| Compound | Symmetry | Method | Lattice parameter a [Å] | Lattice constant b [Å] | Unit-cell edge length c [Å] | Calculated density [g/cm3] | Average nearest-neighbour interatomic distance [Å] | Interaxial angle β in the conventional cell [°] |
|---|---|---|---|---|---|---|---|---|
| Zr3Ti3MoN7 | Cm | PBE | 9.864 | 4.436 | 7.006 | 6.695 | 2.154 | 98.42 |